Calculated properties

At the GGA-PBEsol level, monoclinic Co3Ni2Si10 (C2/m) shows a lattice constant a of 6.533 Å, a lattice constant b of 3.768 Å and a lattice constant c of 15.53 Å.